DFT results

| Compound | System | Theory | Remark | Result |
|---|---|---|---|---|
| reaction AlI3* → AlI2* + I* on Al-terminated θ-CuAl2(001) precovered with 15.7 Al per nm² | lateral cell area: 1.46 nm² | harmonic transition-state theory on rev-vdW-DF2 | this method missed its lab check on clean surfaces' barriers; an adsorbed state may be short-lived; may be too fast, as any rise to the separated fragments isn't counted | log₁₀ of the forward rate constant k_f (s⁻¹) at 200 °C 10.8; log₁₀ of the forward rate constant k_f (s⁻¹) at 300 °C 11.1; log₁₀ of the forward rate constant k_f (s⁻¹) at 400 °C 11.3 |
| elementary step Al(C₂H₅)F₂* → Al(C₂H₅)F* + F* on D0₂₃-type ZrAl₃(110) with Al termination | - | harmonic transition-state theory on rev-vdW-DF2 | this method missed its lab check on barriers | log₁₀ of the forward rate constant k_f (s⁻¹) at 200 °C 8.3; log₁₀ of the forward rate constant k_f (s⁻¹) at 300 °C 9.2; log₁₀ of the forward rate constant k_f (s⁻¹) at 400 °C 9.8; log₁₀(k_−1/s⁻¹), reverse step, per site with θ = 1 for each reacting adsorbate, T = 300 °C 10.9; common logarithm of the reaction probability per molecule striking the surface from the gas at 300 °C 0.0 |
| reaction TiCpCl3* → TiCl3* + (Cp)* on Si-terminated C54-TiSi2(111) precovered with 13.9 H per nm² | lateral cell area: 1.36 nm² | harmonic transition-state theory on rev-vdW-DF2 | this method missed its lab check on clean surfaces' barriers; the surface itself rearranges; may include a further rebuilding of the surface; the path may rise further; a lower path may have been missed; only an estimate, as no saddle converged; may be too fast, as any rise to the separated fragments isn't counted | log₁₀ of the forward rate constant k_f (s⁻¹) at 200 °C -8.8; log₁₀ of the forward rate constant k_f (s⁻¹) at 300 °C -5.2; log₁₀ of the forward rate constant k_f (s⁻¹) at 400 °C -2.7; decadic logarithm of the reactive sticking coefficient at 300 °C in the absence of blocking by the layer -17.9 |
| the reaction Co(CH2CHCH2)(CO)3* → Co(CH2CHCH)(CO)3* + H* on Co(0001) | - | harmonic transition-state theory on optB88-vdW//rev-vdW-DF2 | the same calculation in rev-vdW-DF2 missed its lab check on barriers; a ligand is bound by another atom than usual; it probably has a faster way to split | log₁₀ of the forward rate constant k_f (s⁻¹) at 200 °C 8.4; log₁₀ of the forward rate constant k_f (s⁻¹) at 300 °C 9.2; log₁₀ of the forward rate constant k_f (s⁻¹) at 400 °C 9.8 |
| SiI₄* → SiI₃* + I* on Si/Ti-terminated Ti₅Si₃(0001) | - | harmonic transition-state theory on optB88-vdW//rev-vdW-DF2 | the same calculation in rev-vdW-DF2 missed its lab check on barriers; the program warned about an electronic state; an earlier saddle may be higher; it probably has a faster way to split; no saddle, and the path may rise further | log₁₀ of the forward rate constant k_f (s⁻¹) at 200 °C 12.3; log₁₀ of the forward rate constant k_f (s⁻¹) at 300 °C 12.3; log₁₀ of the forward rate constant k_f (s⁻¹) at 400 °C 12.2; log₁₀(k_−1/s⁻¹), reverse step, per site with θ = 1 for each reacting adsorbate, T = 300 °C -16.5; common logarithm of the reaction probability per molecule striking the surface from the gas at 300 °C 0.0 |
| the reaction NH3* → NH2* + H* on Rh(111) precovered with 11.9 O per nm² | 1.01 nm² cell | harmonic transition-state theory on r²SCAN+rVV10//rev-vdW-DF2 | the same calculation in rev-vdW-DF2 missed its lab check on clean surfaces' barriers; the slab's lower magnetic state isn't used | log₁₀ of the forward rate constant k_f (s⁻¹) at 200 °C -7.7; log₁₀ of the forward rate constant k_f (s⁻¹) at 300 °C -4.0; log₁₀ of the forward rate constant k_f (s⁻¹) at 400 °C -1.4; log₁₀(k_−1/s⁻¹), reverse step, per site with θ = 1 for each reacting adsorbate, T = 300 °C 8.4; decadic logarithm of the reactive sticking coefficient at 300 °C in the absence of blocking by the layer -6.4 |
| N₂O* → NO* + N* on Ir(111) precovered with 9.7 O/nm² | lateral cell area: 1.03 nm² | harmonic transition-state theory on r²SCAN+rVV10//rev-vdW-DF2 | the same calculation in rev-vdW-DF2 missed its lab check on clean surfaces' barriers; the layer rearranges into a higher form than its reference, and a lower one may exist; the search may have missed a lower arrangement of the layer | log₁₀ of the forward rate constant k_f (s⁻¹) at 200 °C -3.6; log₁₀ of the forward rate constant k_f (s⁻¹) at 300 °C -1.1; log₁₀ of the forward rate constant k_f (s⁻¹) at 400 °C 0.6; log₁₀(k_−1/s⁻¹), reverse step, per site with θ = 1 for each reacting adsorbate, T = 300 °C 5.3; decadic logarithm of the reactive sticking coefficient at 300 °C in the absence of blocking by the layer -12.9 |
| reaction CH₃C(C)NCCHN* → CH₃C(C)NC* + HCN* on Al/Co-terminated CoAl(110) precovered with 3.3 AlCl per nm² | lateral cell area: 0.91 nm² | harmonic transition-state theory on r²SCAN+rVV10//rev-vdW-DF2 | the same calculation in rev-vdW-DF2 missed its lab check on clean surfaces' barriers; the barrier may be too high, as the path starts above the reactants' lowest state; the energy of spin polarization is rev-vdW-DF2's; the slab's lower magnetic state isn't used | log₁₀ of the forward rate constant k_f (s⁻¹) at 200 °C 0.4; log₁₀ of the forward rate constant k_f (s⁻¹) at 300 °C 2.8; log₁₀ of the forward rate constant k_f (s⁻¹) at 400 °C 4.5; log₁₀(k_−1/s⁻¹), reverse step, per site with θ = 1 for each reacting adsorbate, T = 300 °C -8.0 |